At the ωB97M-V//ωB97X-D3(BJ) level, gaseous Ta(NEtMe)3 (name: tris(ethylmethylamido)tantalum) (remark: not checked against measurements) shows a vertical ionisation energy (VIE) of 5.06 eV and a first adiabatic ionization energy of 4.83 eV.

According to PBE0-D3(BJ)//ωB97X-D3(BJ), gaseous GeCl3(OMe) (name: trichloro(methoxy)germane) (remark: not checked against measurements) has a vertical ionisation energy (VIE) of 10.90 eV, a first adiabatic ionization energy of 10.10 eV, an EA (vertical) of 0.24 eV, an EA_adiab of 1.66 eV and an anion vertical detachment energy of 3.31 eV.

According to ωB97M-V//ωB97X-D3(BJ), gaseous InMe2(OMe) (name: methoxodimethylindium) (remark: not checked against measurements) has a vertical ionisation energy (VIE) of 9.10 eV, a first adiabatic ionization energy of 8.23 eV, an EA_adiab of 0.49 eV and an anion vertical detachment energy of 1.35 eV.

According to ωB97M-V//ωB97X-D3(BJ), gaseous GeBr2I2 (name: dibromodiiodogermane) has a vertical ionisation energy (VIE) of 9.77 eV.

At the B2GP-PLYP-D3(BJ)//ωB97X-D3(BJ) level, gaseous SnCl3(NiPr2) (name: trichloro(diisopropylamido)tin) (remark: not checked against measurements) shows a vertical ionisation energy (VIE) of 8.50 eV, an EA (vertical) of 0.53 eV, an EA_adiab of 1.88 eV and an anion vertical detachment energy of 3.18 eV.

According to r²SCAN-D4//ωB97X-D3(BJ), gaseous Ga(CH2SiMe3)Cl2 (name: dichloro(trimethylsilylmethyl)gallium) (remark: this method's mean absolute error is over its lab check's limit) has a vertical ionisation energy (VIE) of 9.54 eV.

At the r²SCAN-D4//ωB97X-D3(BJ) level, gaseous SF2Br (name: bromodifluorosulfur) (remark: not checked against measurements) shows a vertical ionisation energy (VIE) of 10.25 eV, an EA (vertical) of 2.24 eV, an EA_adiab of 3.32 eV and an anion vertical detachment energy of 3.57 eV.

At the r²SCAN-D4//ωB97X-D3(BJ) level, gaseous SiCl3(OCH2CF3) (name: trichloro(2,2,2-trifluoroethoxy)silane) (remark: not checked against measurements) shows a vertical ionisation energy (VIE) of 11.03 eV, a first adiabatic ionization energy of 10.55 eV, an EA_adiab of 0.87 eV and an anion vertical detachment energy of 2.95 eV.

At the r²SCAN-D4//ωB97X-D3(BJ) level, gaseous TiCl(NH2) (name: amidochlorotitanium) (remark: not checked against measurements) shows a vertical ionisation energy (VIE) of 7.33 eV, a first adiabatic ionization energy of 7.11 eV, an EA (vertical) of 0.60 eV, an EA_adiab of 0.66 eV and an anion vertical detachment energy of 0.72 eV.

According to PBE0-D3(BJ)//ωB97X-D3(BJ), gaseous ZnF(OH) (name: fluoro(hydroxo)zinc) (remark: not checked against measurements) has a vertical ionisation energy (VIE) of 11.48 eV, a first adiabatic ionization energy of 11.28 eV, an EA (vertical) of 0.19 eV, an EA_adiab of 0.56 eV and an anion vertical detachment energy of 1.94 eV.

According to B2GP-PLYP-D3(BJ)//ωB97X-D3(BJ), gaseous BiMe3 (name: trimethylbismuth) (remark: not checked against measurements) has a vertical ionisation energy (VIE) of 8.35 eV.

At the PBE0-D3(BJ)//ωB97X-D3(BJ) level, gaseous GeH2(NMe3) (name: dihydrido(trimethylamine)germanium) (remark: not checked against measurements) shows a vertical ionisation energy (VIE) of 7.46 eV, a first adiabatic ionization energy of 6.87 eV, an electron affinity (adiabatic, anion in loosely held pieces) of 0.14 eV and a VDE of the anionic complex of weakly interacting fragments of 1.32 eV.

According to r²SCAN-D4//ωB97X-D3(BJ), gaseous RuOBr3 (name: tribromooxoruthenium) (remark: not checked against measurements) has a vertical ionisation energy (VIE) of 8.99 eV, a first adiabatic ionization energy of 8.85 eV, an EA (vertical) of 3.06 eV, an EA_adiab of 3.42 eV and an anion vertical detachment energy of 3.50 eV.

According to CCSD(T)//ωB97X-D3(BJ), gaseous CH2OH (name: hydroxymethyl radical) (remark: not checked against measurements) has a vertical ionisation energy (VIE) of 7.99 eV.

According to r²SCAN-D4//ωB97X-D3(BJ), gaseous MoSCl (name: chlorosulfidomolybdenum) (remark: not checked against measurements) has a vertical ionisation energy (VIE) of 8.60 eV, a first adiabatic ionization energy of 8.25 eV, an EA (vertical) of 1.71 eV, an EA_adiab of 1.96 eV and an anion vertical detachment energy of 2.09 eV.

At the ωB97M-V//ωB97X-D3(BJ) level, gaseous InMe(dmp) (name: (3-dimethylaminopropyl)(methyl)indium) (remark: not checked against measurements) shows a vertical ionisation energy (VIE) of 5.90 eV, a first adiabatic ionization energy of 4.90 eV, an EA (vertical) of 0.29 eV, an EA_adiab of 0.86 eV and an anion vertical detachment energy of 1.23 eV.

According to r²SCAN-D4//ωB97X-D3(BJ), gaseous CrCp2 (name: bis(cyclopentadienyl)chromium) has a vertical ionisation energy (VIE) of 5.48 eV and a first adiabatic ionization energy of 5.43 eV.

At the B2GP-PLYP-D3(BJ)//ωB97X-D3(BJ) level, gaseous SiCl3(OtBu) (name: (tert-butoxy)trichlorosilane) (remark: not checked against measurements) shows a vertical ionisation energy (VIE) of 10.87 eV, a first adiabatic ionization energy of 9.90 eV, an EA_adiab of 0.20 eV and an anion vertical detachment energy of 2.47 eV.

At the r²SCAN-D4//ωB97X-D3(BJ) level, gaseous NCO (name: the neutral radical of the isocyanato ligand) (remark: not checked against measurements) shows a vertical ionisation energy (VIE) of 11.99 eV, an EA (vertical) of 3.23 eV and an anion vertical detachment energy of 3.50 eV.

At the ωB97M-V//ωB97X-D3(BJ) level, gaseous GaMeI2 (name: diiodo(methyl)gallium) shows a vertical ionisation energy (VIE) of 9.35 eV.

At the CCSD(T)//ωB97X-D3(BJ) level, gaseous SeCl(OEt) (name: chloro(ethoxo)selenium) (remark: not checked against measurements) shows a vertical ionisation energy (VIE) of 8.92 eV, a first adiabatic ionization energy of 8.62 eV, an EA (vertical) of 0.06 eV, an EA_adiab of 1.63 eV and an anion vertical detachment energy of 3.50 eV.

According to PBE0-D3(BJ)//ωB97X-D3(BJ), gaseous IF6 (name: iodine hexafluoride) (remark: not checked against measurements) has a vertical ionisation energy (VIE) of 11.21 eV, a first adiabatic ionization energy of 10.59 eV, an EA (vertical) of 4.09 eV, an EA_adiab of 5.07 eV and an anion vertical detachment energy of 5.84 eV.

At the ωB97M-V//ωB97X-D3(BJ) level, gaseous Cu(NH2)(acac) (name: (acetylacetonato)(amido)copper) (remark: not checked against measurements; spin-contaminated) shows a vertical ionisation energy (VIE) of 8.26 eV.

According to r²SCAN-D4//ωB97X-D3(BJ), gaseous ScOCl (name: chlorooxoscandium) (remark: not checked against measurements) has a vertical ionisation energy (VIE) of 9.83 eV, a first adiabatic ionization energy of 9.46 eV, an EA (vertical) of 1.22 eV, an EA_adiab of 1.34 eV and an anion vertical detachment energy of 1.38 eV.